Computed values

| Crystal | Symmetry | Functional | Result |
|---|---|---|---|
| rhombohedral Cu12MgAl3S15Cl | R3m | r2SCAN | bulk modulus 83 GPa |
| cubic CsCuTeS3 | P213 | r2SCAN | clamped-ion permittivity ε_∞ computed with the r2SCAN functional 4.99 |